Computed values

We ran PBEsol on AlCuIr2 [P4mm] and found that its C13 is 222.3 GPa, its C33 is 274.3 GPa, its C44 is 173.1 GPa, its orientationally averaged unscreened plasma frequency is 5.044 eV, its in-plane Drude plasma frequency is 5.864 eV and its ħω_p,c is 2.749 eV.

When CdMg2Se6Zn3 [P1] is calculated with HSE06, the calculated band gap is 2.73 eV.

We ran vdW-DF3-opt2 on Ag4ClI3 [Pm-3m] and found that its θD from the mean sound velocity is 153.3 K.

We ran r²SCAN on PdPtTiZn [I-4m2] (fixed ScPtPdZn cell) and found that its mean nearest-neighbor separation is 2.761 Å and its ⟨dNN⟩ (Ti site, 12-fold coordination) is 2.813 Å.

When YSc3S4 [Pm-3m] is calculated with PBEsol, the formation energy from the elements is -2.02 eV atom⁻¹.

When Li2S4ScY [P2/m] is calculated with r²SCAN, the hole eff. mass (directional harmonic avg.) is 0.788 mₑ and the highest Γ-point phonon frequency of the simulation cell is 342.1 cm-1.

We ran vdW-DF-cx on titanium [P6/mmm] ([1-100] axis strained uniaxially by -1.2%) (remark: doubtful: the average over energy may be far from the value at the Fermi level itself, and can even change the other way) and found that its electronic density of states near the Fermi level (within about 0.2 eV) is 1.006 states/eV per atom.

When K2Se3Sn [P-1] ((001) plane strained biaxially by -1.5%) is calculated with r²SCAN, the energy difference ΔE with respect to the unstrained lattice is 1.178 meV per atom and the mean biaxial stress (tension positive) is -0.371 GPa.

When CdTiTeO6 [P312] is calculated with PBEsol, the bulk elastic modulus is 123 GPa.

When AgAsSr2 [Fm-3m] is calculated with MACE-MPA-0 (machine-learned potential) (remark: without LO-TO splitting), the highest phonon wavenumber at q = 0 (without LO–TO splitting) is 114 cm-1.

When AlTa8 [I4/mmm] ((001) plane strained biaxially by -1%) is calculated with EAM (force field) (remark: without LO-TO splitting), the highest phonon wavenumber at q = 0 (without LO–TO splitting) is 244 cm-1.

We ran HSE06+D3(BJ) on Cl6Li2Re [R-3] (remark: without LO-TO splitting) and found that its highest phonon wavenumber at q = 0 (without LO–TO splitting) is 355 cm-1.